Computed values

Formula	Symmetry	System	Theory	Remark	Result
La atom inserted into amorphous SiBCN containing 8% H	-	charge state +1, E_F at midgap, averaged over the lowest-energy site of each cell	DD-PBE0 on r2SCAN geometries	not checked against measurements; the glass is a bond-switching model; the guest binds to a flaw of the glass in some cells; the glass settled further in some cells	solution energy referenced to the isolated La atom -7.34 eV
Si36O75H6 model of amorphous SiO2 with a 1:6 OH-to-Si ratio	-	one Ar atom, min.-energy site, 1 cell, d(center–nearest atom) = 3.19 Å in pristine glass, min. contact d(Ar···O) = 3.23 Å	r2SCAN on r2SCAN+rVV10 geometries	not checked against measurements; the glass is a bond-switching model	solution energy E_sol (gas-phase reference, negative = bound) -0.04 eV
vanadium(III) nitride	No. 187	Cu_V center, chemical potentials bounded by the elemental phases or spontaneous vacancy formation, competing compounds not considered	PBEsol on r2SCAN geometries	not checked against measurements	Cu impurity formation energy in the V-rich limit, referenced to bulk Cu 4.73 eV; Cu impurity formation energy in the N-rich limit, referenced to bulk Cu 1.98 eV
Si28B6P4O75 model of BPSG with three B and two P for every 14 Si	-	one CO2 molecule, min.-energy site, 1 cell, d(center–nearest atom) = 2.71 Å in pristine glass, min. contact d(C···O) = 2.77 Å	r2SCAN+rVV10	not checked against measurements; the glass is a bond-switching model	solution energy E_sol (gas-phase reference, negative = bound) -0.52 eV; ΔZPE of dissolution 0.03 eV
Ag interstitial in a-Ru37Ta37N26	-	relaxed from the largest voids, site-averaged	PBEsol on r2SCAN geometries	not checked against measurements; a learned potential made the glass	heat of solution relative to bulk Ag 2.04 eV
amorphous Si46N32C26H28 (SiCN:H, [H] = 21 at.%)	-	one CO molecule, min.-energy site, 1 cell, d(center–nearest atom) = 2.3 Å in pristine glass, min. contact d(O···H) = 2.40 Å	PBE0-D3(BJ) on r2SCAN+rVV10 geometries	not checked against measurements; the glass is a bond-switching model; bonds of the glass change; for the intact gas, which may also react with the glass; counted from a lower form of the glass	solution energy E_sol (gas-phase reference, negative = bound) -0.36 eV
tungsten silicide	No. 139	La_W center	optB86b-vdW on r2SCAN geometries	not checked against measurements; may not be converged with the cell's size	defect formation energy of dissolved La, chemical potentials fixed by bulk La and bulk W 5.52 eV
nickel monoaluminide	No. 221	Na_Al center, chemical potentials bounded by the elemental phases or spontaneous vacancy formation, competing compounds not considered	PBEsol on r2SCAN geometries	not checked against measurements	Na impurity formation energy in the Ni-rich limit, referenced to bulk Na 1.70 eV; Na impurity formation energy in the Al-rich limit, referenced to bulk Na 2.82 eV
non-crystalline GeS2	-	one He atom, min.-energy site, 1 cell, d(center–nearest atom) = 3.34 Å in pristine glass, min. contact d(He···Ge) = 3.36 Å	rev-vdW-DF2 on r2SCAN+rVV10 geometries	not checked against measurements; a learned potential made the glass	solution energy E_sol (gas-phase reference, negative = bound) -0.03 eV
MoC	P-6m2	interstitial Al	r²SCAN	not checked against measurements	heat of solution of Al from bulk aluminum 5.51 eV
tantalum heminitride	No. 162	Al_N center, lowest of the nonequivalent sites, elemental-reference or zero-vacancy-energy bounds for the rich limits, equilibrium with other compounds disregarded	optB86b-vdW on r2SCAN geometries	not checked against measurements	Al impurity formation energy in the Ta-rich limit, referenced to bulk Al 4.20 eV; Al impurity formation energy in the N-rich limit, referenced to bulk Al 7.29 eV
hydrogenated amorphous silicon (a-Si:H) containing 10% hydrogen (H12Si108 supercell)	-	one NO molecule, min.-energy site, 1 cell, d(center–nearest atom) = 2.74 Å in pristine glass, min. contact d(O···H) = 2.59 Å	rev-vdW-DF2 on r2SCAN+rVV10 geometries	not checked against measurements; a learned potential made the glass; the search can miss sites where the gas takes an electron or reacts; for the intact gas, which may also react with the glass	solution energy E_sol (gas-phase reference, negative = bound) -0.51 eV
TiSi2	Fddd	Hf on Si's site, rich limits set by the pure elements or spontaneous vacancies, ignoring other compounds	optB86b-vdW on r2SCAN geometries	not checked against measurements	Hf impurity formation energy in the Ti-rich limit, referenced to bulk Hf 0.46 eV; Hf impurity formation energy in the Si-rich limit, referenced to bulk Hf 1.29 eV
moly disilicide	No. 139	Cu_Mo center	r²SCAN	not checked against measurements; may not be converged with the cell's size	defect formation energy of dissolved Cu, chemical potentials fixed by bulk Cu and bulk Mo 3.47 eV
FSG (SiOF) with 7 at.% F (modeled as Si36F8O68)	-	one NO molecule, min.-energy site, 1 cell, d(center–nearest atom) = 3.12 Å in pristine glass, min. contact d(N···O) = 2.91 Å	r2SCAN+rVV10	not checked against measurements; the glass is a bond-switching model; the search can miss sites where the gas takes an electron or reacts	solution energy E_sol (gas-phase reference, negative = bound) -0.34 eV; ΔZPE of dissolution 0.02 eV
added K atom in a-SiCN:H (H content 39 at.%)	-	charge state +1, E_F at midgap, averaged over the lowest-energy site of each cell	PBEsol on r2SCAN geometries	not checked against measurements; the glass is a bond-switching model; the glass settled further in some cells	heat of solution relative to bulk K -0.70 eV; solution energy referenced to the isolated K atom -1.62 eV
an extra Sb atom in fluorosilicate glass (SiOF) with 7% F	-	charge +2, Fermi level at mid-gap, mean over cells' lowest sites	PBEsol on r2SCAN geometries	not checked against measurements; the glass is a bond-switching model	heat of solution relative to bulk Sb 4.94 eV; solution energy referenced to the isolated Sb atom 1.84 eV
Cu interstitial in a-Ga2O3	-	charge state +1, E_F at midgap, averaged over the lowest-energy site of each cell	PBEsol on r2SCAN geometries	not checked against measurements; a learned potential made the glass; the glass settled further in some cells	heat of solution relative to bulk Cu -0.26 eV; solution energy referenced to the isolated Cu atom -4.33 eV
additional indium atom in an amorphous Si-rich SiN:H matrix with 13 atomic percent hydrogen	-	charge state +3, E_F at midgap, averaged over the lowest-energy site of each cell	HSE06 on r2SCAN geometries	not checked against measurements; the glass is a bond-switching model	solution energy referenced to the isolated In atom 2.27 eV
ruthenium monosilicide	No. 221	fluorine trapped by the silicon vacancy, F coordinated by 8 Ru and 6 Si, vacancy formation energy included, F referenced to F2 gas and removed Si to elemental Si	RPBE on rescaled r2SCAN geometries	not checked against measurements	energy of solution ΔE_sol (ZPE not included) 0.34 eV; zero-point-corrected dissolution energy (zero-point term from r²SCAN) 0.34 eV
Li interstitial in a-Zr2Al2O7	-	charge state +1, E_F at midgap, averaged over the lowest-energy site of each cell	r2SCAN+rVV10 on r2SCAN geometries	not checked against measurements; a learned potential made the glass	heat of solution relative to bulk Li -2.31 eV; solution energy referenced to the isolated Li atom -3.93 eV
organosilicate glass (SiCOH) with CH2 as a quarter of its bridges (modelled as Si32C16O48H32)	-	one Xe atom, at one cell's lowest site, centred 3.44 Å from the nearest atom of the undisturbed glass, closest contact Xe to H 3.46 Å	PBE0-D3(BJ) on r2SCAN+rVV10 geometries	not checked against measurements; the glass is a bond-switching model	solution energy E_sol (gas-phase reference, negative = bound) -0.42 eV
non-crystalline Si4O5N2	-	one triplet O2 molecule, deepest energy well in a single cell, centered 2.67 Å from the closest atom of the undisturbed matrix, with a closest O–O contact of 2.77 Å	r2SCAN+rVV10	not checked against measurements; a learned potential made the glass; the search can miss sites where the gas takes an electron or reacts	solution energy E_sol (gas-phase reference, negative = bound) -0.25 eV; ΔZPE of dissolution 0.04 eV
additional Tl atom in organosilicate glass (SiCOH) with a 25% fraction of CH2 bridging groups	-	charge state +3, E_F at midgap, averaged over the lowest-energy site of each cell	DD-PBE0 on r2SCAN geometries	not checked against measurements; the glass is a bond-switching model	solution energy referenced to the isolated Tl atom 3.39 eV
added Pb atom in a-SiCN:H (H content 39 at.%)	-	charge state +2, E_F at midgap, averaged over the lowest-energy site of each cell	DD-PBE0 on r2SCAN geometries	not checked against measurements; the glass is a bond-switching model; the glass settled further in some cells	solution energy referenced to the isolated Pb atom 0.42 eV
Rh interstitial in a-SiO2	-	charge state -1, E_F at midgap, averaged over the lowest-energy site of each cell	HSE06 on r2SCAN geometries	not checked against measurements; a learned potential made the glass	solution energy referenced to the isolated Rh atom 0.72 eV
an extra Ru atom in hydrogenated amorphous silicon carbonitride (SiCN:H) with 21% H	-	charge +2, Fermi level at mid-gap, mean over cells' lowest sites	r2SCAN+rVV10 on r2SCAN geometries	not checked against measurements; the glass is a bond-switching model; charge or spin leaves the guest in some cells; the guest binds to a flaw of the glass in some cells; the glass settled further in some cells	heat of solution relative to bulk Ru 3.10 eV; solution energy referenced to the isolated Ru atom -3.58 eV
amorphous TiO2	-	one He atom, at one cell's lowest site, centred 2.49 Å from the nearest atom of the undisturbed glass, closest contact He to O 2.52 Å	PBE0-D3(BJ) on r2SCAN+rVV10 geometries	not checked against measurements; a learned potential made the glass	solution energy E_sol (gas-phase reference, negative = bound) 0.10 eV
Ca interstitial in a-AlN	-	total cell charge 0, mean over cells of the lowest-energy site	r²SCAN	not checked against measurements; a learned potential made the glass	heat of solution relative to bulk Ca 0.33 eV; solution energy referenced to the isolated Ca atom -1.78 eV
additional ruthenium atom in an amorphous Si-rich SiN:H matrix with 13 atomic percent hydrogen	-	charge state -1, E_F at midgap, averaged over the lowest-energy site of each cell	PBEsol on r2SCAN geometries	not checked against measurements; the glass is a bond-switching model	heat of solution relative to bulk Ru 1.35 eV; solution energy referenced to the isolated Ru atom -6.42 eV
a-C:H with a hydrogen content of 36 at.% (simulation cell C96H54)	-	one CH4 molecule, deepest energy well in a single cell, centered 2.32 Å from the closest atom of the undisturbed matrix, with a closest H–H contact of 1.84 Å	PBE0-D3(BJ) on r2SCAN+rVV10 geometries	not checked against measurements; the glass is a bond-switching model	solution energy E_sol (gas-phase reference, negative = bound) 0.37 eV
CoAl	Pm-3m	interstitial F, most stable site, F next to 2 Al and 2 Co, F taken from F2 gas	PBEsol on rescaled r2SCAN geometries	not checked against measurements; run without spin, though r2SCAN would give the crystal moments	energy of solution ΔE_sol (ZPE not included) 1.29 eV; zero-point-corrected dissolution energy (zero-point term from r²SCAN) 1.33 eV